Calculated properties

Within PET-OMat-S (machine-learned potential), Ta₄NbW₅ in No. 123 is found to have a bulk elastic modulus of 234 GPa.
Lu₅Cu₄Al in No. 123 was studied in PBEsol, where its bulk elastic modulus equals 84 GPa.
CsLiGeF6 in P312 was studied in PBEsol+D3, where its bulk elastic modulus equals 34 GPa.
Within PET-OMat-S (machine-learned potential), Sc₅Sb₄Se in No. 87 (on the lattice of Sc5Sb4Te) is found to have a bulk elastic modulus of 57 GPa.
Within r2SCAN, Tl₃MnCl₅ in No. 140 is found to have a bulk elastic modulus of 20 GPa.
Co₃Pd₂ in No. 123 was studied in PBEsol, where its bulk elastic modulus equals 218 GPa.
Within EAM (force field), Ta₃Au₂ in No. 139 (remark: doubtful: it relaxed to a cell whose proportions differ from the given one's by over 8%) is found to have a bulk elastic modulus of 159 GPa.
Within SevenNet-0 (machine-learned potential), CoPd₇ in No. 225 (on the lattice of CoFe7) is found to have a bulk elastic modulus of 317 GPa.
MoRh₈ in No. 139 was studied in GFN1-xTB (tight binding), where its bulk elastic modulus equals 174 GPa.
Within MACE-MPA-0 (machine-learned potential), LiAgC₂ in No. 187 is found to have a bulk elastic modulus of 63 GPa.
Rb₂SnH₅F in No. 107 was studied in PET-MAD-S 1.6 (machine-learned potential), where its bulk elastic modulus equals 14 GPa.
TaRh in No. 11 was studied in BEEF-vdW, where its bulk elastic modulus equals 224 GPa.
Within r2SCAN, Nb₃Cu in No. 65 is found to have a bulk elastic modulus of 170 GPa.
CaScAg₂Ge₂ in No. 164 was studied in MACE-MPA-0 (machine-learned potential), where its bulk elastic modulus equals 64 GPa.
BaLa₂Ir in No. 166 (on the lattice of BaLa2Co) was studied in PBEsol, where its bulk elastic modulus equals 27 GPa.
Ti₅CuNi₂ in No. 123 was studied in EAM (force field), where its bulk elastic modulus equals 116 GPa.
AlCrNi2C in P4/mmm was studied in PBEsol, where its bulk elastic modulus equals 222 GPa.
Within PET-OMat-S (machine-learned potential), CoNiAl₂ in No. 139 is found to have a bulk elastic modulus of 162 GPa.
Within MACE-MPA-0 (machine-learned potential), CuNbMo₁₄ in No. 65 is found to have a bulk elastic modulus of 281 GPa.
Hf₅MoNi₄ in No. 123 (on the lattice of Hf5MoRu4) was studied in SevenNet-l3i5 (machine-learned potential), where its bulk elastic modulus equals 130 GPa.
Within HSE06, InAsS₄ in No. 82 is found to have a bulk elastic modulus of 16 GPa.
SrAu₃ in No. 166 was studied in PET-OMat-S (machine-learned potential), where its bulk elastic modulus equals 56 GPa.
Ru₂CuAl in No. 123 was studied in vdW-DF-C09, where its bulk elastic modulus equals 234 GPa.
Within HSE12s, ZnCu₂Ag in No. 123 is found to have a bulk elastic modulus of 100 GPa.
Within SevenNet-0 (machine-learned potential), Ti2V3Fe in R-3m is found to have a bulk elastic modulus of 165 GPa.
In the lab, MgSiO3 (Pnma) shows a bulk modulus of 247 GPa (perovskite). bridgmanite (MgSiO₃) was studied in PBEsol, where its bulk elastic modulus equals 244 GPa.
LaCuCdAs₂ in No. 156 was studied in HSE06, where its bulk elastic modulus equals 60 GPa.
Within PBEsol, MnCo₄Al₂Ga in No. 47 is found to have a bulk elastic modulus of 199 GPa.
Within SevenNet-l3i5 (machine-learned potential), Fe₂Zn₃Ge in No. 194 is found to have a bulk elastic modulus of 143 GPa.
Within PBEsol, KNaNb₂Se₆ in No. 35 is found to have a bulk elastic modulus of 31 GPa.
Within PBEsol, U₂SbN₂ in No. 164 is found to have a bulk elastic modulus of 139 GPa.
FeIr₆Cu in No. 123 was studied in LDA (remark: doubtful), where its bulk elastic modulus equals 362 GPa.